According to r²SCAN, a BaCa6O17P4(11-26) slab (R-3m) (outermost layer half a layer of O, subsurface Ca, O, half a layer of O and O) has an O surface-atom displacement along the outward normal, referenced to the slab center of -0.22 Å.
At the r²SCAN level, the (100) surface of Sm2Ta2O7Cl2 (C2/m) (ending in Cl (out of OCl) over Sm, O (out of OCl) and O) shows a Cl surface-atom displacement along the outward normal, referenced to the slab center of -0.15 Å.
According to r²SCAN, the (010) surface of Cs2RbCo(CN)6 (P21/c) (ending in N (out of CN2) over CN (out of CN2), C, Cs, N, C, RbCo, C, N, Cs, C, CN2, CN2 and C) has a N surface-atom displacement along the outward normal, referenced to the slab center of -0.21 Å.
At the r²SCAN level, an IrRuSr2O6(10-11) slab (R-3) (outermost layer half a layer of Ru, subsurface O) shows a Ru surface-atom displacement along the outward normal, referenced to the slab center of -0.70 Å.
According to r²SCAN, a MAX-phase GaTi2N(10-11) slab (outermost layer half a layer of N, subsurface Ga) has a N surface-atom displacement along the outward normal, referenced to the slab center of -0.20 Å.
According to r2SCAN+rVV10, the (210) surface of rock-salt PbSe (Fm-3m) (ending in PbSe over PbSe) has a Pb surface-atom displacement along the outward normal, referenced to the slab center of -0.24 Å and a Se surface-atom displacement along the outward normal, referenced to the slab center of -0.12 Å.
At the r2SCAN+rVV10 level, the (100) surface of CaB2O(OH)6·2H2O (P-1) (ending in half a plane of H over O, H, half a plane of H and H) shows a H surface-atom displacement along the outward normal, referenced to the slab center of -0.27 Å.
At the r²SCAN level, a BaSF(1 1 1) slab (C2/m) (outermost layer SF, subsurface 2 Ba) shows a F surface-atom displacement along the outward normal, referenced to the slab center of -0.09 Å and a S surface-atom displacement along the outward normal, referenced to the slab center of 0.01 Å.
At the r²SCAN level, the (110) surface of B20 RuGe (P213) (ending in Ge over RuGe) shows a Ge surface-atom displacement along the outward normal, referenced to the slab center of -0.04 Å.
According to r²SCAN, the (0001) surface of Ti8CN4 (R-3m) (ending in half a plane of C over 4 Ti) has a C surface-atom displacement along the outward normal, referenced to the slab center of -0.11 Å.
According to r²SCAN, the (001) surface of Na2CrO4 (Cmcm) (ending in half a plane of Na over O) has a Na surface-atom displacement along the outward normal, referenced to the slab center of -0.30 Å.
According to r²SCAN, a Ti2NiS4(1 0 0) slab (C2/m) (outermost layer half a layer of Ni, subsurface 2 S) has a Ni surface-atom displacement along the outward normal, referenced to the slab center of -0.64 Å.
According to r²SCAN, an eta-Sn4Au(1 1 0) slab (Ccce) (outermost layer Sn, subsurface Sn) has a Sn surface-atom displacement along the outward normal, referenced to the slab center of -0.39 Å.
According to r²SCAN, a CuZr(0 1 0) slab (P21/m) (outermost layer CuZr, subsurface CuZr) has a Zr surface-atom displacement along the outward normal, referenced to the slab center of -0.19 Å and a Cu surface-atom displacement along the outward normal, referenced to the slab center of -0.01 Å.
According to r²SCAN, the (0001) surface plane of strontium fluorovanadate (Sr5V3O12F) (P63/m) (outermost layer half a layer of Sr, subsurface 3 O) has a Sr surface-atom displacement along the outward normal, referenced to the slab center of -0.34 Å.
At the r2SCAN+rVV10 level, a GaCs6Sb3(0 0 1) slab (P21/m) (outermost layer Cs, subsurface Cs and Sb) shows a Cs surface-atom displacement along the outward normal, referenced to the slab center of 0.14 Å.
At the r2SCAN+rVV10 level, a (H3O)Al(H5O2)F5·2H2O(0 1 0) slab (Pc) (outermost layer AlF4, subsurface 6 H) shows an Al surface-atom displacement along the outward normal, referenced to the slab center of -0.14 Å.
According to r²SCAN, an In3Y5(0001) slab (P63/mcm) (outermost layer half a layer of Y, subsurface Y3In3) has an Y surface-atom displacement along the outward normal, referenced to the slab center of -0.07 Å.
According to r2SCAN+rVV10, an alpha-NaFeO2-type CeKS2(10-14) slab (outermost layer S, subsurface KCe) has a S surface-atom displacement along the outward normal, referenced to the slab center of -0.04 Å.
At the r2SCAN+rVV10 level, a Bi2MnCa(1 0 2) slab (P4/nmm) (outermost layer MnBi, subsurface Ca) shows a Mn surface-atom displacement along the outward normal, referenced to the slab center of -0.30 Å and a Bi surface-atom displacement along the outward normal, referenced to the slab center of 0.32 Å.
At the r²SCAN level, a CuYOTe(0 0 1) slab (P4/nmm) (outermost layer half a layer of Cu, subsurface Te) shows a Cu surface-atom displacement along the outward normal, referenced to the slab center of -1.25 Å.
At the r²SCAN level, a TiGe(0 0 1) slab (Pnma) (outermost layer Ti, subsurface Ge) shows a Ti surface-atom displacement along the outward normal, referenced to the slab center of -0.23 Å.
According to r²SCAN, the (010) surface of ZnB3O4(OH)3 (P21/c) (ending in B over OH) has a B surface-atom displacement along the outward normal, referenced to the slab center of -0.51 Å.
At the r²SCAN level, a TeSeO4(1 5 0) slab (Cc) (outermost layer Se, subsurface O) shows a Se surface-atom displacement along the outward normal, referenced to the slab center of -0.06 Å.
At the r²SCAN level, a Ga2La4O9 cuspidine(2 0 -1) slab (outermost layer GaO2, subsurface La4O5) shows an O surface-atom displacement along the outward normal, referenced to the slab center of -0.16 Å.
According to r2SCAN+rVV10, a PtB2S4O16(1 0 0) slab (P-1) (outermost layer O, subsurface SO2) has an O surface-atom displacement along the outward normal, referenced to the slab center of 0.03 Å.
At the r²SCAN level, a VZrSi(1 0 0) slab (P4/nmm) (outermost layer VZrSi, subsurface VZrSi) shows a Zr surface-atom displacement along the outward normal, referenced to the slab center of -0.09 Å, a V surface-atom displacement along the outward normal, referenced to the slab center of -0.07 Å and a Si surface-atom displacement along the outward normal, referenced to the slab center of 0.02 Å.
According to r²SCAN, a BeHgS2(1 0 0) slab (Pna21) (outermost layer S, subsurface Hg) has a S surface-atom displacement along the outward normal, referenced to the slab center of 0.08 Å.
At the r²SCAN level, the (010) surface of BiCuPdS3 (P212121) (ending in BiCuPdS3 over BiCuPdS3, pattern: 2 of 2 that end so) shows a S surface-atom displacement along the outward normal, referenced to the slab center of 0.10 Å, a Pd surface-atom displacement along the outward normal, referenced to the slab center of -0.18 Å, a Bi surface-atom displacement along the outward normal, referenced to the slab center of -0.28 Å and a Cu surface-atom displacement along the outward normal, referenced to the slab center of -0.48 Å.
According to r²SCAN, a B2 ZnLa(1 1 1) slab (outermost layer half a layer of Zn, subsurface La) has a Zn surface-atom displacement along the outward normal, referenced to the slab center of -0.46 Å.
At the r²SCAN level, the (010) surface of Ca3SiN3F (C2/c) (ending in 2 Ca over 2 N) shows a Ca surface-atom displacement along the outward normal, referenced to the slab center of -0.28 Å.
At the r2SCAN+rVV10 level, a SnBaS2(0 1 0) slab (P21/c) (outermost layer BaS, subsurface Sn) shows a Ba surface-atom displacement along the outward normal, referenced to the slab center of -0.03 Å and a S surface-atom displacement along the outward normal, referenced to the slab center of 0.02 Å.